First-principles data

[HSE06] Zn2TeS (Cm, no. 8): calculated smallest direct band-gap energy E_g,dir = 2.15 eV, calculated E_g^SOC = 2.03 eV; vs expt.: ZnS0.5Te0.5 (alloy): band gap = 2.36 eV
[the study of adsorption in HSE06+D4 (starting from r2SCAN's structures)] Y3Rh2Cd3 (P-62m, no. 189), (10-10) surface: E_ads of CO (HSE06+D4) = -1.73 eV